Computed values

AM05 predicts that Pt5InGe (P4/mmm) has a formation enthalpy of -0.40 eV atom⁻¹.
GGA-PBEsol gives trigonal RbGeSbBr₆ (P312) a formation enthalpy of -1.00 eV atom⁻¹.
TM predicts that Cd3Te2Se (Cmc21) has a formation enthalpy of -0.39 eV atom⁻¹.
LDA predicts that cubic Ge₃N₄ (I4̄3d) has a formation enthalpy of -0.27 eV atom⁻¹. Experiment gives Ge3N4 (phase not stated) a formation enthalpy of -65.3 kJ/mol (298 K).
GGA-PBEsol gives orthorhombic Pb₇C₃ (Imm2) a formation enthalpy of 1.01 eV atom⁻¹.
GGA-PBEsol predicts that monoclinic Cs₂Cd₂SPo₂ (C2/m) has a formation enthalpy of -0.72 eV atom⁻¹.
PET-MAD-S 1.6 (machine-learned potential) predicts that CsAlTe2 (I4/mcm) has a formation enthalpy of -1.00 eV atom⁻¹.
GGA-PBEsol gives orthorhombic BaSeCl (Immm) a formation enthalpy of -2.02 eV atom⁻¹.